r²SCAN+U run on Rb2Ni(H2P2O7)2·2H2O (P-1), at 300 K finished: lattice contribution to the thermal conductivity parallel to a = 1.4 W/(m·K), lattice thermal conductivity along the c axis = 1.4 W/(m·K)
r²SCAN run on Li3IrH6 (Pnma, No. 62), Ir-193 Moessbauer spectrometry finished: quadrupolar splitting for Ir = 0.63 mm/s, iridium electric field gradient (V_zz) = 4.03 ×10²¹ V/m², EFG asymmetry (Ir) = 0.29
HSE06 + SOC run on Ti3Pt4Sb4 (I-42m, No. 121), n-type conduction finished: thermoelectric power (TEP) at 300 K with doping of 1e+18 per cubic centimetre = -559 μV/K, thermoelectric power (TEP) at 300 K with doping of 1e+19 per cubic centimetre = -363 μV/K, thermoelectric power (TEP) at 300 K with doping of 1e+20 per cubic centimetre = -189 μV/K, thermoelectric power (TEP) at 300 K with doping of 1e+21 per cubic centimetre = -83 μV/K
r²SCAN+rVV10 run on tetragonal NbAs(001) on orthorhombic Mo2C(111) (remark: the work of separation and contact potential missed their lab checks) finished: work of interfacial separation = 2.84 J/m2, interfacial contact potential = 0.51 eV
r²SCAN + SOC run on Au2HfTe3 (C2/m), holes (remark: The undoped crystal's own electrons and holes change the coefficient by 10 μV/K or more up to 10¹⁹ per cm³ at 600 K and up to 10²⁰ at 900 K, and the second set's often at heavier doping and lower temperature too. Those values, of which some even have their sign reversed, hang on the gap, and on giving electrons and holes the same relaxation time. r2SCAN usually makes a gap too narrow. HSE06 gives these bands a gap of 0.71 eV) finished: thermoelectric power (TEP) at 900 K with doping of 1e+19 per cubic centimetre = 25 μV/K
r²SCAN+rVV10 run on yttrium monochloride (YCl) (R-3m, No. 166) finished: convex hull distance ΔE_hull = 40 meV atom⁻¹, energy of cohesion = 4.65 eV/atom, density = 3.76 g/cc
HSE06 + SOC run on CdC7H2O6·3H2O (P1, No. 1), mobile holes (h⁺) finished: (PF/τ)_max (300 K) = 6.1 ×10¹⁰ W/(m K² s), (PF/τ)_max (600 K) = 7.5 ×10¹⁰ W/(m K² s), (PF/τ)_max (900 K) = 8.1 ×10¹⁰ W/(m K² s)
r²SCAN run on amorphous Al0.9Sr0.1O1.45/Si interface (remark: a learned potential made the glass; this method failed its lab check) finished: insulator density = 3.064 g/cc, ε_∞ of the gate dielectric = 2.660
HSE run on a-Hf33.33O66.67, iron atom occupying a hafnium site (FeHf) (remark: this method failed its lab check; a learned potential made the glass) finished: std. dev. of the 0/-1 charge transition level (above VBM, over sites) = 0.21 eV, std. dev. of the -1/-2 charge transition level (above VBM, over sites) = 0.26 eV
HSE06 + SOC run on BiScTeO6 (P-31c, No. 163), mobile holes (h⁺) finished: (PF/τ)_max (300 K) = 6.6 ×10¹⁰ W/(m K² s)
r²SCAN + SOC run on Zr4MnCu3 (P4/mmm, No. 123) finished: orbital moment per Mn atom (M ∥ c) = -0.007 μB, local orbital moment on Mn for spin quantisation along the a axis = 0.000 μB
r²SCAN + SOC run on MgNi3B2 (P6422, No. 181), n-type conduction (remark: The undoped crystal's own electrons and holes change the coefficient by 10 μV/K or more up to 10²¹ per cm³ at 300 K, up to 10²¹ at 600 K and up to 10²¹ at 900 K, and the second set's often at heavier doping and lower temperature too. Those values, of which some even have their sign reversed, hang on the overlap, and on giving electrons and holes the same relaxation time. r2SCAN can close a real gap) finished: thermoelectric power (TEP) at 300 K with doping of 1e+21 per cubic centimetre = -2 μV/K
r²SCAN run on Fe71B18Mo11 amorphous alloy (remark: a learned potential made the glass; the density missed its lab check) finished: mean coordination by solid-angle shells = 12.210, mean bond length by solid-angle shells = 2.515 Å
r²SCAN run on BaAuInSn2 (I4mm) finished: magnitude of the Au quadrupole coupling constant = 82.1 MHz, highest Au NQR frequency = 41.0 MHz
HSE run on Mg0.754Sn0.246O (Fm-3m, No. 225), disordered solid solution (remark: The cell didn't keep the structure that is given, since its atoms moved up to 1.7 Å from their sites and it was strained by 6%, so its values are those of a distorted form) finished: calculated band gap with SOC = 1.26 eV
r²SCAN run on PtIn5 (I4/mcm, No. 140) finished: platinum electric field gradient (V_zz) = 3.52 ×10²¹ V/m², EFG asymmetry (Pt) = 0.00
r²SCAN + SOC run on CrVS3 (P21/m, No. 11) finished: magnetocrystalline anisotropy coefficient = 0.011 MJ/m³, MCA energy = 0.0031 meV per magnetic atom
r²SCAN run on Y2MgIr2 (Immm) finished: iridium electric field gradient (V_zz) = -31.2 ×10²¹ V/m², EFG asymmetry (Ir) = 0.29, magnitude of the Ir quadrupole coupling constant = 615 MHz, highest Ir NQR frequency = 312 MHz
r²SCAN with HSE06 band edges run on Ca3BN3 (P4/mmm, No. 123), sulfur atom occupying a nitrogen lattice site (SN), site 1c at 0.5 0.5 0, in the growth that favours it most finished: charge-state +1 formation energy (E_F at the VB maximum) = -0.11 eV
r²SCAN run on Hf2ZrPt2 (P4/mbm, No. 127) finished: hafnium electric field gradient (V_zz) = 12.5 ×10²¹ V/m², EFG asymmetry (Hf) = 0.70, magnitude of the Hf quadrupole coupling constant = 1022 MHz, highest Hf NQR frequency = 207 MHz
HSE run on α-magnesium pyrovanadate, oxygen vacancy defect (Va_O), site 4e at 0.25 0.14 0.68 (remark: further charges may be stable) finished: charge-state transition level (+/0) referenced to the VBM = 3.05 eV, charge-state transition level (+/0) under the CBM = 1.73 eV
r²SCAN + SOC run on C10H14Cl2MnN2O2 (P-1, No. 2) finished: Mn orbital moment for magnetization along [0.85 1 0.57] = 0.003 μB, Mn orbital moment for magnetization along [−0.61 −0.04 1] = 0.003 μB
r²SCAN+rVV10 run on Sr8AsN4 (F-43m, No. 216) finished: calculated minimum direct band gap = 0.79 eV
r²SCAN + SOC run on SbAsTeSe2 (R3m, No. 160), n-type conduction (remark: The undoped crystal's own electrons and holes change the coefficient by 10 μV/K or more up to 10¹⁹ per cm³ at 600 K and up to 10¹⁹ at 900 K, and the second set's often at heavier doping and lower temperature too. Those values hang on the gap, and on giving electrons and holes the same relaxation time. r2SCAN usually makes a gap too narrow. HSE06 gives these bands a gap of 0.32 eV) finished: peak relaxation-time-normalized power factor at 600 K with S at least 100 μV K⁻¹ in absolute value = 43 ×10¹⁰ W/(m K² s)